- reaction Ru(acac)3(g) + 3 CH3OH(g) → Ru(s) + 15/2 CH3CHO(g) + 3/2 CH2CO(g), acac: acetylacetonate: rev-vdW-DF2 (remark: this method missed its lab check, putting depositions too far uphill) electronic energy of reaction 4.32 eV, reaction free energy at 200 °C with each gas at 1 bar -0.72 eV, reaction free energy at 300 °C with each gas at 1 bar -1.63 eV, reaction free energy at 400 °C with each gas at 1 bar -2.53 eV
- Mo3Al [Pm-3n], free-standing 0.43 nm thick (100) film, 3 atomic layers, both faces Al/Mo-terminated, 300 K, current along the more conductive in-plane <100> axis: RPBE on rescaled r²SCAN geometries (remark: not checked against measurements; functionals differ widely on its moments) ballistic Landauer conductance per unit width at μ − EF = -0.2 eV 5.65 G₀/nm, ballistic Landauer conductance per unit width at μ − EF = -0.1 eV 4.54 G₀/nm, ballistic Landauer conductance per unit width at μ − EF = +0.1 eV 4.73 G₀/nm, ballistic Landauer conductance per unit width at μ − EF = +0.2 eV 3.99 G₀/nm
- Zn→Al substitution (Zn in place of Al) at the Σ3 (112)[1-10] symmetric tilt GB in CsCl-structure RuAl, segregation site: most compressed Al, boundary area per solute atom = 0.87 nm²: r²SCAN (remark: not checked against measurements; the host has moments that may be an artifact) segregation energy relative to a substitutional site in bulk RuAl (negative = favorable segregation) -0.10 eV
- gas-phase reaction Cr(thd)3 → Cr(thd)2 + thd, thd: 2,2,6,6-tetramethyl-3,5-heptanedionato: ωB97M(2)//PBE0-D3(BJ) (remark: not checked against measurements) bond dissociation enthalpy at 298 K 365.9 kJ/mol
- a free-standing (001) film of 4 cation layers cut from antipolar orthorhombic (Pbca) HfO2, indexed on a 10.0 × 5.2 × 5.0 Å cell, bare: LDA on r²SCAN+rVV10 geometries (remark: not checked against measurements) surface energy (mean of both faces) 2.02 J/m2, ΔE vs. bulk monoclinic (P21/c) 849.2 meV per cation, bulk energy of the parent phase with respect to monoclinic P21/c bulk 28.9 meV per cation, magnitude of the vacuum-level offset between the two faces 0.00 eV
- gas-phase reaction CoCp(CO)2 → Co(CO)2 + Cp: a collision-limit estimate on CCSD(T)//PBE0-D3(BJ) (remark: not checked against measurements; a large T1 diagnostic) upper-bound log10 k(p→∞) at 200 °C, with k in s⁻¹ -23.9, upper-bound log10 k(p→∞) at 300 °C, with k in s⁻¹ -16.3, upper-bound log10 k(p→∞) at 400 °C, with k in s⁻¹ -11.0
- ZrN [Fm-3m], Li on Zr's site, rich limits set by the pure elements or spontaneous vacancies, ignoring other compounds: PBEsol on r²SCAN geometries (remark: not checked against measurements) solution energy of Li under Zr-rich conditions, relative to bulk Li 1.13 eV, solution energy of Li under N-rich conditions, relative to bulk Li -1.85 eV
- gas-phase ion-pair formation e⁻ + MoCp2Me2 → MoCp2Me⁺ + CH3⁻ + e⁻: ωB97M-V//ωB97X-D3(BJ) (remark: not checked against measurements; a ground state's spin is unsure) Eth (thermochemical, 0 K) 7.61 eV
- decomposition of adsorbed Mo(CO)2(NO) to adsorbed Mo(CO)2 and adsorbed NO on the Mo(111) surface: harmonic transition-state theory on r²SCAN+rVV10//rev-vdW-DF2 (remark: the same calculation in rev-vdW-DF2 missed its lab check on barriers) log10 of the forward rate constant in s⁻¹ at 200 °C 8.0, log10 of the forward rate constant in s⁻¹ at 300 °C 8.9, log10 of the forward rate constant in s⁻¹ at 400 °C 9.5, log10 of the site-normalized backward rate constant in s⁻¹ at unit coverages, 300 °C 10.5
- 1L-SnTe in the SnS-type phase, geometry optimization started from a polar phase: GGA-PBEsol (remark: not checked against measurements; it has no polar well) a_armchair 4.473 Å, lattice parameter (zigzag) 4.473 Å, thickness between the outermost atomic planes 3.15 Å, off-centre shift of the cations in the armchair direction 0.000 Å
- O vacancy near the interface of amorphous Al2O3 on cubic bixbyite In2O3(001), z = 5.2 Å into a-Al2O3 (z = 0 at interface 1), bonding neighbors: 3 Al: HSE06 (remark: one site in one model; shallow levels aren't counted; the defect moves or rebonds away from this site; a nearby site is lower; a lower state of another sort isn't counted; a lower structure may be missing) thermodynamically stable charge state q at EF = Ev of bixbyite In2O3 2 e, q_stable (EF = E_CBM of bixbyite In2O3) 1 e
- the reaction AlH2(Cp)* → AlH2* + (Cp)* on Al/Co-terminated CoAl(110): r²SCAN+rVV10//rev-vdW-DF2 (remark: the same calculation in rev-vdW-DF2 missed its lab check; the energy of spin polarization is rev-vdW-DF2's; the program warned about an electronic state; the slab's lower magnetic state isn't used) forward barrier Ea,fwd, referenced to the adsorbed reactant 0.74 eV, ETS relative to the gas-phase reactant -3.80 eV